Compound, Symmetry, Theory, Remark, Hole effective mass (harmonic mean over directions) [m_e]
tetragonal Cs2Ba2BiSb, "P-4m2, no. 115", PBEsol, doubtful, 0.884